Computed values

* tetragonal NiRuLaAs₂ (space group P4/nmm), (100) surface plane, 4.2 Å slab: BEEF-vdW density of states within about 0.2 eV of the Fermi energy 0.923 states/eV per atom
* Sc2TiNbGe2 (space group P-4m2): HSE06 hybrid DFT density of states within about 0.2 eV of the Fermi energy 0.519 states/eV per atom